Calculations on glassy Hf–Ta–Lu–O (14.3 at.% Hf, 10 at.% Ta, 9 at.% Lu and 66.8 at.% O) with r²SCAN with HSE06's shift (remark: a learned potential made the glass) yield a theoretical band gap energy by the Tauc method of 5.05 eV and a refractive index at 633 nm of 2.063.

With r²SCAN+rVV10, we obtain for amorphous Hf39Al36Ti25 oxide (remark: a learned potential made the glass) a material density of 6.284 g/cm^3, an E of 154 GPa, a mean cationic coordination number ⟨CN⟩ of 5.66, an average distance between bonded atoms of 1.978 Å and an energy of formation from the elements of -3.44 eV per atom.

With r²SCAN+rVV10, we obtain for glassy GeSbSe (atomic ratio Ge:Sb:Se = 35:15:50) (remark: a learned potential made the glass) a material density of 4.965 g/cm^3, an E of 27.1 GPa, a mean coordination number of 2.89, an average distance between bonded atoms of 2.534 Å and an energy of formation from the elements of -0.117 eV per atom.

Calculations on amorphous Hf64Al36 oxynitride with 23% N with r2SCAN meta-GGA (remark: a learned potential made the glass) yield a total dielectric constant (electronic + ionic) of 16.7.